DFT results

[r²SCAN+rVV10] lepidocrocite-type VO(OH) (Cmc2_1): magnetic moment = 0.0 μ_B/atom
[r²SCAN] scheelite-type RbReO4: V/N = 19 A^3/atom
[r²SCAN+U+rVV10] Ni2MnCl6 (Pnnm): density = 3.57 g/cc, energy relative to the most stable decomposition products = 48 meV per atom
[r²SCAN] rhombohedral BaNiF4 (R3m): calculated minimum direct band gap = 2.96 eV
[r²SCANh] orthorhombic LiMg2AlSe4 (Pmn2_1): V/N = 25 A^3/atom
[r²SCAN] monoclinic Eu3BN2Cl3 (C2): ΔH_f = -2.0 eV/atom
[r²SCAN] hexagonal CsCdBr3 (P6_3/mmc): density = 4.57 g/cc, energy relative to the most stable decomposition products = -19 meV per atom, cohesive energy = 2.64 eV/atom; vs lab value: density = 4.77 g/cm³ (hexagonal)
[GGA-PBE] orthorhombic BaU2Te6 (Amm2): V/N = 34 A^3/atom